Simulation summary

[optB88-vdW//r²SCAN+rVV10] amorphous TiO2 surface bearing 4.1 OH groups per nm², reaction [C6H6N]* + MoCl5 → Cl* + [C6H6N]MoCl4 at a full inhibitor layer of aniline (bound by aniline + OH* → C6H6N* + H2O; 2.7 per nm²), 1.46 nm² cell (remark: not checked against measurements; in the adsorbed product the ligand only bridges to the surface; one patch of a glass that a learned potential made): reaction energy (from the separated reactants to the adsorbed products) = -1.61 eV